We ran r2SCAN meta-GGA on the (100) facet of P$_{2}$O$_{5}$ (space group P4$_{1}$2$_{1}$2) and found that its surface energy σ is 0.37 J/m².